DFT results

DFT-r2SCAN predicts that the 10 O atoms (those within 4 Å of the defect) at an O vacancy (charge +2; the missing O was bonded to 2 Ga and 1 Zn; nearest metals Ga at 1.7 Å, Ga at 2.0 Å, Zn at 2.3 Å, Ga at 2.6 Å and Ga at 2.7 Å) in amorphous Ga-Zn-O with Ga:Zn = 1:1 (remark: not checked against measurements; a learned potential made the glass; without the cell's charged background, about 0.2 eV higher per unit of positive charge) has a mean initial-state O 1s core-level shift (CLS) in binding energy vs. the same atoms without the defect of 0.34 eV.
DFT-r2SCAN gives PtSi [Pnma] (MnP-type, b < a < c, uniaxial tension along [001], all other stress components relaxed) (remark: in r2SCAN the structure is unstable, or nearly so, even before it's strained) an E_strain at tensile strain ε = 1% of 1.0 meV/atom, an E_strain at tensile strain ε = 2.5% of 5.9 meV/atom, an E_strain at tensile strain ε = 5% of 22.7 meV/atom, an E_strain at tensile strain ε = 7.5% of 48.5 meV/atom, an E_strain at tensile strain ε = 10% of 80.6 meV/atom and an E_strain at tensile strain ε = 11.2% of 98.1 meV/atom.
r2SCAN+rVV10 gives the reaction Si-H* + Ta(OEt)5 → Si-Ta(OEt)4* + EtOH (ligand exchange on a hydrogen-ended surface) on Si(100)-(2×1):H (one H per dimer atom) (A_cell = 1.18 nm²) a change in slab dipole per cell along the outward normal from before to after the step, once any volatile product has left of 0.38 e Å.
DFT-PBEsol gives antipolar orthorhombic (Pbca) ZrO2 (clamped to the polar phase's (101) plane at 0% biaxial strain, in its own lowest orientation) (remark: not checked against measurements) an energy difference from the polar Pca2_1 film, E − E_film(Pca2_1) of -10.1 meV per formula unit.
r2SCAN+rVV10//rev-vdW-DF2 predicts that CHCCHCHCC(a) → CCCHCHCC(a) + H(a) on the Rh(100) facet (remark: not checked against measurements) has a ΔEr (each adsorbed species calculated separately) of 0.01 eV.
DFT (LDA) gives polar orthorhombic (Pca21) Hf0.25Zr0.75O2 with Ba on 3.12% of the cation sites and compensating vacancies on 1.56% of the O sites (stress-free, one quasi-random Zr24Hf7BaO63 cell) (remark: not checked against measurements) a B_VRH of 209 GPa and a shear modulus (Voigt–Reuss–Hill average) of 104 GPa.
PBEsol on rescaled RPBE geometries predicts that a P interstitial (Pᵢ) in Co [Fm-3m] (ferromagnetic, other low-energy site, P coordinated by 6 Co, host Co relaxed off lattice sites, 1.32 Å from the nearest ideal Co site) (remark: not checked against measurements) has a ΔE above the RPBE lowest-energy site, where P has 6 Co neighbors, excluding ZPE of -0.03 eV.
r2SCAN on HSE06 geometries gives Ta at the Hf position (TaHf) in ZrHfO₄ [Pc] (polar orthorhombic phase, Hf and Zr in alternate (001) planes, charge 0, spin 1/2, about C1 symmetry, nucleus: Hf with 7 O at 2.03 to 2.27 Å, 3.77 Å from the atom with the most spin) a net spin within the atom's Voronoi cell of 0.006 electrons.
BEEF-vdW on rev-vdW-DF2 geometries gives an ordered monolayer of the phosphonic acid C12H24F3O3P (R-PO(OH)2 → RPO3H* + ½ H2, R = 12,12,12-trifluorododecyl) on unmodified copper (100) (areal density 3.94 nm⁻², 1-molecule supercell) (remark: not checked against measurements) a reaction energy per molecule relative to the uncoated surface and gas-phase molecules (negative = favorable) of -2.05 eV and a work function of the bare surface of 4.73 eV.
harmonic transition-state theory on optB88-vdW//rev-vdW-DF2 gives scission of surface-bound Hf(HI)NI₃ into surface-bound HfNI₃ and HI on the Hf/N termination of HfN(100) (remark: the same calculation in rev-vdW-DF2 missed its lab check on barriers; freeing the products takes more than this barrier; only an estimate, as no saddle converged; a reactant or product has no intact minimum) a log10 of the forward rate coefficient in s⁻¹ at 200 °C of 9.5, a log10 of the forward rate coefficient in s⁻¹ at 300 °C of 10.0 and a log10 of the forward rate coefficient in s⁻¹ at 400 °C of 10.4.
HSE06+D3(BJ) predicts that the O interstitial near the amorphous HfO₂/monolayer MoS₂ interface (z = 5.5 Å into a-HfO₂ (z = 0 at interface 1), bonding neighbors: q = +1, 1 Hf + 1 O, and q = -2, 3 Hf) (remark: one site in one model; one charge is only metastable; the glass itself may hold the carrier; this method missed its lab check; includes rebonding) has a vertical +1→0 CTL above the VBM of 1L MoS₂ of 1.96 eV, a Franck-Condon relaxation energy in charge state 0 after the vertical transition from +1 of 2.01 eV and a ΔQ between the relaxed geometries of charge states +1 and 0 of 16.2 amu^½ Å.
r2SCAN+rVV10 on rev-vdW-DF2 geometries gives an ordered monolayer of the phosphonic acid C8H19O3P (R-PO(OH)2 → RPO3H* + ½ H2, R = octyl) on bare Ni(111) (3.21 molecules per nm², 1 per cell) (remark: not checked against measurements; uncertain by about 0.2 μB) a FM slab spin moment difference, coated minus uncoated of 0.3 μB per molecule.